- Mn2PdGa8 (P4/mmm), double counting: fixed, bands: pbesol, kelvin: 600: PBEsol+DMFT at 600 K with a fixed double counting, paramagnetic energy gap from paramagnetic DMFT 0.0 eV, mass renormalisation factor within DMFT 1.52, electronic specific heat coefficient γ per formula unit from dynamical mean-field theory 23.4 mJ/(mol K²), maximum persistent local magnetic moment along one axis in the paramagnetic state (DMFT) 0.71 Bohr magnetons, max. local √⟨m_z²⟩ (DMFT) 2.10 Bohr magnetons